According to HSE06 on r2SCAN geometries, a Zn atom (with a share of the trapped electrons; neighbours O at 1.88 Å; H at 1.64 Å; nearest metal In at 2.58 Å; 1.64 Å from the defect) at an O vacancy holding one H (charge -1; as H on metal; the missing O was bonded to 1 Ga and 2 Zn; nearest metals Zn at 1.8 Å, Zn at 2.5 Å, Ga at 2.7 Å, Zn at 3.4 Å and Ga at 3.8 Å) in reduced-density amorphous InGaZnO4 (ρ = 5.53 g cm⁻³) (remark: such values missed their lab check; a learned potential made the glass; metals trap two of the electrons, and in HSE06 such forms are almost never as stable as charge +1) has a quadrupole coupling C_Q of ⁶⁷Zn of 51.2 MHz and a field-gradient asymmetry η of 0.15.